| compound | space group | case | theory | result |
|---|---|---|---|---|
| cubic Ni2FeO4 | #227 | - | r2SCAN, for the best-conducting or the mean polarisation | energy of the first plasmon for the polarisation of highest conductivity or averaged over polarisations 1.12 eV |
| hexagonal Ti4AlCO2 | #194 | - | DFT (r2SCAN) | Fermi-surface variation of the superconducting energy gap Δ calculated with r2SCAN 53 %; clean-limit coherence length (r2SCAN) 79 nm; λ_L (clean limit, r2SCAN) 83 nm; twice the first moment of the Eliashberg function α²F(ω) in r2SCAN 903 meV²; logarithmic moment ω_log of the Eliashberg spectral function at the r2SCAN level 34.8 meV |
| B20 CoSi | - | (201) surface plane, spin-unpolarized | DFT (r2SCAN) | E_surf 2.27 J/m² |
| orthorhombic BiMnAlO5 | #55 | - | r2SCAN+U | V/N 11.1 Å3/atom |
| orthorhombic SrCa2Rh | #62 | - | DFT (r2SCAN) | K_0 29 GPa |
| orthorhombic K2CuAs | #63 | - | r2SCAN+rVV10 | V/N 27.1 Å3/atom |
| orthorhombic InAl2N3 | #36 | elements: metals | hybrid DFT (HSE06) | lowest antisite pair formation energy 0.88 eV |
| monoclinic Hf2FeSi2 | #12 | - | DFT (r2SCAN) | crystal density 9.95 g cm⁻³; energy above the convex hull of competing phases 8 meV atom⁻¹; cohesive energy E_c 6.09 eV/atom; DOS at the Fermi level 0.45 per eV per atom |
| Ba3(AsO4)2 | R-3m | - | DFT (r2SCAN) | largest eigenvalue of κ_lat (r2SCAN, phonon BTE, T = 300 K) 1.65 W/m-K |
| orthorhombic Tb2Os2Al | #71 | - | DFT (r2SCAN) | shear modulus G 38 GPa; Young's modulus 104 GPa |
| tetragonal Zr3GeO8 | #121 | - | r2SCANh, of the electrons alone, at long wavelengths | birefringence δ 0.078; refractive index n 2.133 |
| tetragonal Ta4BeAl | #124 | - | DFT (r2SCAN) | total magnetic moment per atom 0.00 μB/atom |